[DD-PBE0 on HSE06 geometries] ordered Hf0.5Zr0.5O2 [Pc, #7], H_i-W_Hf, polar orthorhombic phase, Hf and Zr in alternate (001) planes, charge +1, spin 1, about C1 symmetry, nucleus: W with 7 O at 2.03 to 2.21 Å and 1 H at 2.41 Å, part of the defect and with the most spin (remark: transition-metal guests' couplings missed their lab check; much of the isotropic part may be the PAW potential's error; the PAW potential made test molecules' isotropic parts too large; the orbital term is left out, and may be large; the isotropic part lacks core polarization): isotropic hyperfine parameter a for ¹⁸³W = -200 MHz
[DD-PBE0 on HSE06 geometries] monoclinic ZrO2, W_Zr, charge 0, spin 1, about C1 symmetry, nucleus: W with 7 O at 2.02 to 2.20 Å, part of the defect and with the most spin (remark: transition-metal guests' couplings missed their lab check; much of the isotropic part may be the PAW potential's error; the PAW potential made test molecules' isotropic parts too large; the orbital term is left out, and may be large; the isotropic part lacks core polarization): isotropic hyperfine parameter a for ¹⁸³W = -191 MHz
[PBEsol on HSE06 geometries] wurtzite GaN, W_Ga, charge +2, spin 1/2, about Cs symmetry, nucleus: W with 4 N at 1.91 to 1.94 Å, part of the defect and with the most spin (remark: transition-metal guests' couplings missed their lab check; much of the isotropic part may be the PAW potential's error; the PAW potential made test molecules' isotropic parts too large; the orbital term is left out, and may be large; the isotropic part lacks core polarization): isotropic hyperfine parameter a for ¹⁸³W = -78.2 MHz